{"compound": "m-ZrO2", "system": "C-La pair (C_O–La_Zr), charge 0, spin 1/2, on the O site with 4 Zr at a mean 2.21 Å, about C1 symmetry, nucleus: O with 4 Zr at 2.13 to 2.39 Å, 2.63 Å from the atom with the most spin", "method": "HSE", "¹⁷O Fermi contact term [MHz]": -10.5, "¹⁷O dipolar hyperfine coupling T (A∥ = a_iso + 2T) [MHz]": -3.88, "quadrupolar coupling constant χ of oxygen-17 [MHz]": -1.31, "quadrupolar asymmetry parameter ηQ": 0.31, "spin-up minus spin-down electron count in the atom's Voronoi cell [electrons]": 0.024, "Ns↑ − Ns↓ in the atom's PAW sphere [electrons]": 0.001}
{"compound": "α-quartz SiO2", "system": "Mg-S pair (Mg_Si–S_O), charge +1, spin 1/2, about C1 symmetry, nucleus: O with 2 Si at 1.62 Å, 2.95 Å from the atom with the most spin", "method": "DD-PBE0 on HSE06 geometries", "remark": "this charge is never the stable one", "¹⁷O Fermi contact term [MHz]": -9.65, "¹⁷O dipolar hyperfine coupling T (A∥ = a_iso + 2T) [MHz]": -2.56, "quadrupolar coupling constant χ of oxygen-17 [MHz]": -5.58, "spin-up minus spin-down electron count in the atom's Voronoi cell [electrons]": 0.019}
{"compound": "cubic Y2O3", "system": "Fe substituting for Y, charge -1, spin 2, on the Y site with 6 O at a mean 2.28 Å, about Ci symmetry, nucleus: O with 1 Fe at 2.23 Å and 3 Y at 2.24 to 2.30 Å, 2.23 Å from the atom with the most spin, mean of 2 alike", "method": "DD-PBE0 on HSE06 geometries", "¹⁷O Fermi contact term [MHz]": -6.93, "¹⁷O dipolar hyperfine coupling T (A∥ = a_iso + 2T) [MHz]": -1.25, "quadrupolar coupling constant χ of oxygen-17 [MHz]": -1.82, "spin-up minus spin-down electron count in the atom's Voronoi cell [electrons]": 0.041}
{"compound": "rutile GeO2", "space_group": "P42/mnm", "system": "Al-Ga pair (Al_Ge–Ga_Ge), charge -1, spin 1/2, about Cs symmetry, nucleus: O with 2 Ge at 1.86 to 1.87 Å and 1 Al at 1.88 Å, 2.67 Å from the atom with the most spin, mean of 2 alike", "method": "DD-PBE0 on HSE06 geometries", "¹⁷O Fermi contact term [MHz]": -2.93, "¹⁷O dipolar hyperfine coupling T (A∥ = a_iso + 2T) [MHz]": -4.18, "quadrupolar coupling constant χ of oxygen-17 [MHz]": 6.35, "spin-up minus spin-down electron count in the atom's Voronoi cell [electrons]": 0.021}
{"compound": "baddeleyite-type HfO2", "system": "Ca-N pair (Ca_Hf–N_O), charge +2, spin 1/2, on the O site with 3 Hf at a mean 2.08 Å, about C1 symmetry, nucleus: O with 1 N at 1.36 Å, 2 Hf at 2.12 to 2.40 Å and 1 Ca at 2.29 Å, 1.36 Å from the atom with the most spin", "method": "PBEsol on HSE06 geometries", "¹⁷O Fermi contact term [MHz]": -5.70, "¹⁷O dipolar hyperfine coupling T (A∥ = a_iso + 2T) [MHz]": -22.5, "quadrupolar coupling constant χ of oxygen-17 [MHz]": -10.2, "spin-up minus spin-down electron count in the atom's Voronoi cell [electrons]": 0.130}
{"compound": "A-La2O3", "system": "F-Zr pair (F_O–Zr_La), charge +1, spin 1/2, on the O site with 6 La at a mean 2.73 Å, about C1 symmetry, nucleus: O with 1 Zr at 2.16 Å and 3 La at 2.49 to 2.64 Å, 2.16 Å from the atom with the most spin", "method": "HSE", "¹⁷O Fermi contact term [MHz]": -14.5, "¹⁷O dipolar hyperfine coupling T (A∥ = a_iso + 2T) [MHz]": -1.78, "quadrupolar coupling constant χ of oxygen-17 [MHz]": -0.69, "quadrupolar asymmetry parameter ηQ": 0.54, "spin-up minus spin-down electron count in the atom's Voronoi cell [electrons]": 0.020, "Ns↑ − Ns↓ in the atom's PAW sphere [electrons]": 0.002}
{"compound": "Hf1 O4 Zr1", "space_group": "Pc", "system": "La-Ta pair (La_Hf–Ta_Hf), polar orthorhombic phase, Hf and Zr in alternate (001) planes, charge -1, spin 1/2, about C1 symmetry, nucleus: O with 1 Ta at 2.14 Å, 2 Zr at 2.15 to 2.26 Å and 1 Hf at 2.26 Å, 2.14 Å from the atom with the most spin", "method": "HSE", "¹⁷O Fermi contact term [MHz]": 1.83, "¹⁷O dipolar hyperfine coupling T (A∥ = a_iso + 2T) [MHz]": -3.92, "quadrupolar coupling constant χ of oxygen-17 [MHz]": 0.92, "quadrupolar asymmetry parameter ηQ": 0.78, "spin-up minus spin-down electron count in the atom's Voronoi cell [electrons]": 0.043, "l = 1 component of the spin population in the atom's PAW sphere [electrons]": 0.007}
{"compound": "alpha-Al2O3", "space_group": "R-3c", "system": "Cl-La pair (Cl_O–La_Al), charge 0, spin 1/2, about C1 symmetry, nucleus: O with 3 Al at 1.82 to 1.86 Å and 1 La at 2.17 Å, 2.17 Å from the atom with the most spin", "method": "HSE", "remark": "this charge is never the stable one", "¹⁷O Fermi contact term [MHz]": -78.0, "¹⁷O dipolar hyperfine coupling T (A∥ = a_iso + 2T) [MHz]": -5.91, "quadrupolar coupling constant χ of oxygen-17 [MHz]": 3.51, "quadrupolar asymmetry parameter ηQ": 0.54, "spin-up minus spin-down electron count in the atom's Voronoi cell [electrons]": 0.069, "Ns↑ − Ns↓ in the atom's PAW sphere [electrons]": 0.008}
{"compound": "β-Ga2O3", "space_group": "C2/m", "system": "Be on Ga's site next to Be on Ga's site, charge -1, spin 1/2, on the Ga site with 4 O at a mean 1.84 Å and the Ga site with 4 O at a mean 1.84 Å, about Cs symmetry, nucleus: O with 2 Be at 1.81 Å and 1 Ga at 2.12 Å, with the most spin", "method": "r2SCAN on HSE06 geometries", "remark": "in a test radical the isotropic part was over 25% off the all-electron value", "¹⁷O Fermi contact term [MHz]": -111, "¹⁷O dipolar hyperfine coupling T (A∥ = a_iso + 2T) [MHz]": -125}
{"compound": "zircon-type HfSiO4", "system": "La-H pair (La_Hf–H_i), charge +2, spin 1, about C1 symmetry, nucleus: O with 1 Si at 1.66 Å and 2 Hf at 2.20 to 2.31 Å, 7.76 Å from the atom with the most spin", "method": "r2SCAN on HSE06 geometries", "remark": "the defect's images may have set the spin's place; in a test radical the isotropic part was over 25% off the all-electron value", "¹⁷O Fermi contact term [MHz]": -36.4, "¹⁷O dipolar hyperfine coupling T (A∥ = a_iso + 2T) [MHz]": -30.8}
{"compound": "Ga1 In1 O4 Zn1", "space_group": "P2/m", "system": "Os substituting for Ga, Ga and Zn ordered in rows, charge 0, spin 3/2, about Cs symmetry, nucleus: O with 1 Ga at 1.84 Å, 1 Os at 1.96 Å and 1 Zn at 2.03 Å, 1.96 Å from the atom with the most spin, mean of 2 alike", "method": "PBEsol on HSE06 geometries", "¹⁷O Fermi contact term [MHz]": -12.2, "¹⁷O dipolar hyperfine coupling T (A∥ = a_iso + 2T) [MHz]": 3.70, "quadrupolar coupling constant χ of oxygen-17 [MHz]": 4.31, "spin-up minus spin-down electron count in the atom's Voronoi cell [electrons]": 0.200}
{"compound": "Mg1 O1", "system": "Na-vacancy pair (Na_Mg–V_Mg), charge -1, spin 1, about C2v symmetry, nucleus: O with 5 Mg at 2.02 to 2.07 Å, 3.08 Å from the atom with the most spin, mean of 2 alike", "method": "DD-PBE0 on HSE06 geometries", "¹⁷O Fermi contact term [MHz]": -3.97, "¹⁷O dipolar hyperfine coupling T (A∥ = a_iso + 2T) [MHz]": -3.37, "quadrupolar coupling constant χ of oxygen-17 [MHz]": 0.90, "spin-up minus spin-down electron count in the atom's Voronoi cell [electrons]": 0.043}
{"compound": "rutile SnO2", "system": "Ga-Sb pair (Ga_Sn–Sb_Sn), charge +1, spin 1/2, about Cs symmetry, nucleus: O with 1 Ga at 2.16 Å and 2 Sn at 2.18 to 2.21 Å, with the most spin", "method": "r2SCAN on HSE06 geometries", "remark": "in a test radical the isotropic part was over 25% off the all-electron value", "¹⁷O Fermi contact term [MHz]": -83.9, "¹⁷O dipolar hyperfine coupling T (A∥ = a_iso + 2T) [MHz]": -105}